{"formula": "AsCrO4", "sg": "Cmmm, No. 65", "case": "transition: Néel", "xc": "r²SCAN fit to orders, mean field", "mean-field Néel temperature by the fit to orders [K]": 228}
{"formula": "LiNbO3-type FeGaO3", "sg": "R3c, No. 161", "case": "transition: Néel", "xc": "r²SCAN+U fit to orders, mean field", "mean-field Néel temperature by the fit to orders [K]": 590}
{"formula": "Fe3LaO6", "sg": "C2/m, No. 12", "case": "transition: Néel", "xc": "r²SCAN+U fit to orders, mean field", "mean-field Néel temperature by the fit to orders [K]": 71}